Computed values

Crystal  Case  Method  a_iso(¹¹B) [MHz]  ¹¹B anisotropic hyperfine constant b (A∥ = a + 2b) [MHz]  e²qQ/h for ¹¹B [MHz]  Spin-up minus spin-down electron count in the atom's Voronoi cell [electrons]
c-BN  Mn-on-B substitution (Mn_B), charge +2, spin 1, about Td symmetry, nucleus: B with 4 N at 1.56 to 1.57 Å, 3.63 Å from the atom with the most spin, mean of 6 alike  DD-PBE0 on HSE06 geometries  0.26  0.62  -0.25  0.000